r2SCAN meta-GGA gives gallium(III) antimonide (F-43m) (in shear on (001) along [100], other stresses relaxed) a shear stress (true) at 21% applied shear strain of 7.27 GPa, a shear stress (true) at 24.5% applied shear strain of 7.80 GPa, a shear stress (true) at 28% applied shear strain of 7.62 GPa and a shear stress (true) at 31.5% applied shear strain of 6.28 GPa.

B3LYP-D4/C-PCM gives the aqueous cleavage of the Si-O bond of Si(OH)F2-OSiH3 (a cluster model of SiO2) by acid hydrolysis with H3O⁺ (1 further explicit water, etchant at 1 mol/L, associative path) (remark: this method missed its lab check; with so few waters the barrier may be far off) an increase in Gibbs energy at 25 °C across the pair of points setting the barrier in ωB97M-V of 113.2 kJ mol⁻¹.

optB88-vdW//rev-vdW-DF2 predicts that H2O adsorbed on Mo(110) with an I precoverage of 6.2 nm⁻² (1.12 nm² cell) (remark: the same calculation in rev-vdW-DF2 missed its lab check on clean surfaces) has an E_ad (negative = bound) of -0.53 eV and an adsorption energy penalty vs. the clean surface (positive = weaker binding) of 0.15 eV.

r2SCAN+rVV10 predicts that polar orthorhombic (Pca21) ZrO2 with Y on 6.25% of the cation sites and V on 6.25% of the cation sites (stress-free, one quasi-random Zr28Y2V2O64 cell) (remark: linear only in small fields) has an orientationally averaged static dielectric constant, clamped cell of 39.9, a static dielectric constant for E ∥ a (long axis), clamped cell of 25.0, a static relative permittivity ε_r along the b axis at constant strain of 34.4 and a clamped static relative permittivity along the polar axis c of 60.2.

PBE0-D3(BJ)/SMD//B3LYP-D4 with no outer waters gives the aqueous conversion of [Hg(SO4)(OH)(H2O)2]⁻ (distorted seesaw, singlet, ligand bound by 1 sulfuryl O) to [Hg(SO4)(OH)]⁻ (linear, singlet, ligand bound by 1 sulfuryl O) (balanced by liquid water; ligand, in any protonation state: sulfate) (remark: not checked against measurements) a standard-state Gibbs free energy change (25 °C) of -10.9 kJ mol⁻¹.

r2SCAN on HSE06 geometries predicts that Ta on Hf's site next to Y on Zr's site in HfZrO4 (Pc) (polar orthorhombic phase, Hf and Zr in alternate (001) planes, charge -1, spin 1/2, about C1 symmetry, nucleus: O with 1 Ta at 2.14 Å, 2 Zr at 2.14 to 2.28 Å and 1 Hf at 2.22 Å, 2.14 Å from the atom with the most spin) has a ¹⁷O C_Q of 0.93 MHz and a Voronoi atomic spin population ρ of 0.037 electrons.

PW6B95-D3(BJ)//ωB97X-D3(BJ) gives the gas-phase protolysis Cu(P(CH3)3)Cp + N2H4 → Cu(P(CH3)3)(NH2NH) + CpH (remark: the same calculation in ωB97M-V missed its lab check on transition metals' reaction enthalpies) a reaction enthalpy ΔH_r (298 K) of 121.7 kJ mol⁻¹.

r2SCAN+rVV10 predicts that the etch step (*N)2(*NH)Si(NH2) + HF(g) + HF(g) → (*N)2SiF(NH2)···*NH2 + HF(g) (HF adding across the Si-N back bond (to *NH), with a second HF as the proton's relay) on amorphous Si3N4 surface terminated with 4.3 NH2 and 4.3 NH per nm² (at the Si that starts bonded to N at 1.71, N at 1.71, N at 1.81 and N at 1.85 Å, 1.16 nm² cell) (remark: not checked against measurements; its edge-sharing tetrahedra may be unusually reactive; one patch of a glass that a learned potential made; one site of one small amorphous model; other bonds change too; the surface is metastable, as it has a lower form) has an E_rxn (non-interacting products minus non-interacting reactants) of -2.89 eV, a reaction energy before product desorption (relative to isolated reactants) of -3.33 eV and a desorption energy E_des of the volatile product of 0.43 eV.

DFT (PBEsol) gives Si at the Σ13 (510)[001] symmetric tilt grain boundary in bcc W (one solute atom per 0.77 nm²) (remark: only its sign in r2SCAN was checked against measurements) a Δ(2γ_int) per solute atom in the Rice-Wang model, solute at its most stable site on either fracture surface (negative = embrittling) of -0.93 eV.

r2SCAN with HSE06 band edges predicts that In on C's site in Si2CN4 (Aea2) (with chemical potentials relative to the elements of -0.23 eV for In and 0 eV for C) (remark: the host itself is unstable; the chemical potentials are unsure; not converged with the cell's size; not checked against measurements) has an E_f(q = +2, E_F = E_VBM) of 2.88 eV, an E_f(q = +1, E_F = E_VBM) of 3.86 eV, an E_f(q = -1, E_F = E_VBM) of 7.06 eV, an E_f(q = -2, E_F = E_VBM) of 11.45 eV and a defect formation energy E^f for a mid-gap Fermi level of 4.18 eV.

r2SCAN+rVV10 gives the etch step (*Si)SiH3 + *Ge-H → *Si-*Ge + SiH4(g) (SiH4 leaving, with a neighbour's H; once the site has reacted with 2 H2) on Si0.5Ge0.5(100)-(2×1), with one H on each dimer atom (at the Si that starts bonded to H at 1.48, H at 1.49, H at 1.49 and Si at 2.35 Å, whose 2.35 Å bond breaks, 1.22 nm² cell) (remark: this method missed its lab check on barriers; a lower path may exist; may include the relief of strain in an etched pit; one random arrangement of the alloy) a backward activation energy E_a,b (adsorbed products as reference) of 0.31 eV.

HISS predicts that an O vacancy with added H near the Al2O3/GaN(0001) interface (1.1 Å into the amorphous Al2O3 from interface 2, the N face, (000-1), of GaN against Al2O3) (remark: one site in one model; the defect moves or rebonds away from this site; a lower structure may be missing; the passivant doesn't stay bonded at the defect; its depth differs with its charge; not checked against measurements) has an E_bind(H) (relative to the isolated atom, ε_F at the VBM of GaN, positive if exothermic) of 3.65 eV and a binding energy with respect to free atomic hydrogen for a mid-gap Fermi level in GaN (positive means favourable) of 1.62 eV.

ωB97X-D3(BJ) gives the vapor-phase ligand metathesis of WH2Br3 with SiH4 giving WH3Br2 and SiH3Br an activation entropy ΔS‡ at 298 K and 1 bar for the doublet pathway from isolated reactants of -158.5 J/(mol K) and a change in zero-point energy on going from the free reactants to the doublet transition state of 10.2 kJ mol⁻¹.

RPBE-D3//r2SCAN+rVV10 gives CO adsorbed on α-cristobalite SiO2(101) with 4.9 NH2 per nm² (coverage 0.61 per nm², intact) (remark: not checked against measurements; the surface is metastable, as it has a lower form; at best metastable, as a reacted form is lower in r2SCAN+rVV10) an energy of adsorption, negative when adsorption is favorable of -0.19 eV.

LAK on r2SCAN geometries predicts that an O atom (bonded to 2 In and 1 Ga at 1.82 to 2.17 Å) in amorphous indium gallium oxide with an atomic In:Ga ratio of 2:1 (defect-free, quenched sample 3) (remark: such values missed their lab check; a learned potential made the glass) has an oxygen-17 quadrupolar coupling C_Q of 4.11 MHz.

TASK predicts that V_O near the a-HfO2/a-Al2O3 interface (5.5 Å into the amorphous HfO2 from interface 1) (remark: one site in one model; a metastable level in HSE06; a lower structure may be missing; the same calculation in HSE06 missed its lab check) has a (+2/+1) charge transition level above the VBM of amorphous HfO2 of 4.21 eV.

RPBE//rev-vdW-DF2 gives NO adsorbed on Ru(0001) precovered with 5.9 CH3 per nm² (1.02 nm² cell) (remark: the same calculation in rev-vdW-DF2 missed its lab check on clean surfaces) an E_ad (negative = bound) of -2.09 eV and an adsorption energy penalty vs. the clean surface (positive = weaker binding) of 0.09 eV.

optB86b-vdW on r2SCAN geometries predicts that vacancy-mediated Rh diffusion in zirconium(IV) carbide (Fm-3m) (on C's site, paired with a vacancy of C) (remark: not checked against measurements; activation energies built on it missed their lab check) has a migration barrier in all three dimensions of 2.70 eV and a maximum saddle-point energy of the dopant-moving jumps, with the lowest dopant–vacancy pair as zero of 1.00 eV.

HSE06 at r2SCAN's lattice predicts that interstitial H next to interstitial H in α-quartz GeO2 (P3121) (charge 0, C2 symmetry, local vibrational mode: the 3rd highest of 5, a rattling of H2 mixed with its rotation, which is far from harmonic, in a phonon gap) (remark: its lab check passed, but had no case like this) has a harmonic wavenumber ν̃ of 733 1/cm.

RPBE//r2SCAN+rVV10 predicts that the reaction NH3(g) → NH2* + H* (dissociative adsorption) at two top atoms that face each other across a trough (bare Si and bare Si) on otherwise H-terminated Si(110) (1.25 nm² cell) (remark: r2SCAN+rVV10 missed its lab check on barriers) has an activation barrier from the adsorbed state of 0.17 eV, an E_TS − E(separated reactants) of -1.00 eV and a reverse barrier height E_b,rev of 0.96 eV.

r2SCAN+rVV10 predicts that a shorted capacitor of tetragonal (P42/nmc) ZrO2 (100) between Ni(001) electrodes (8 cation planes thick, clamped to the polar phase's lattice, pseudocubic indices, fourfold axis in the plane along the polar phase's long axis, fcc Ni strained to fit the film, abrupt single-domain model, at the narrower of its two interfaces) (remark: not checked against measurements) has a film–electrode spacing, measured from the outermost cations to the first electrode plane of 2.58 angstrom, a buckling Δz of the first electrode plane of 0.25 angstrom, an electrode Bader charge (half nearest the interface) of 1.00 e/nm², a mean magnetic moment in the electrode's first plane of 0.73 μB, a mean QTAIM charge of the outermost O atoms in the film of -1.25 e and a max. height of film O above the film's terminating cation layer of 1.08 angstrom.

HSE06 on r2SCAN geometries gives an additional Mo atom in BPSG containing three B and two P atoms for every 14 Si atoms (charge 0, mean over cells' lowest sites) (remark: not checked against measurements; the glass is a bond-switching model) a dissolution energy with respect to a free Mo atom of -2.00 eV.

LAK on r2SCAN geometries predicts that an O atom (neighbours Zn at 2.06 Å (which has 4 O), Ga at 2.09 Å (5 O), In at 2.15 Å (3 O), In at 2.19 Å (5 O); 4.33 Å from the defect) at an O vacancy holding one H (charge 0; as H on metal; the missing O was bonded to 2 In and 1 Ga; nearest metals Ga at 1.9 Å, In at 2.3 Å, In at 2.4 Å, In at 2.9 Å and Ga at 3.2 Å) in low-density amorphous InGaZnO4 (5.24 g/cm³) (remark: not checked against measurements; a learned potential made the glass; this form is never the stable one in HSE06) has a ¹⁷O isotropic hyperfine coupling constant of -102 MHz, a ¹⁷O hyperfine tensor eigenvalue closest to zero of -91.0 MHz, an intermediate-magnitude principal value of the ¹⁷O hyperfine tensor of -91.0 MHz and a principal ¹⁷O hyperfine coupling constant of largest magnitude of -126 MHz.

DLPNO-CCSD(T)/CBS//B3LYP-D4 plus ωB97M-V/SMD solvation predicts that Si–Si bond rupture on H₂O attack in aqueous medium (silicon represented by the cluster Si(SiH3)F2–SiH3) (1 further explicit water, in pure water, direct path with no adduct) (remark: this method missed its lab check) has an activation free energy at 25 °C (largest rise from the reactants or any earlier minimum) of 121.4 kJ mol⁻¹ and a log10 of the Eyring rate constant per bond (s⁻¹) in pure water at 25 °C of -8.5.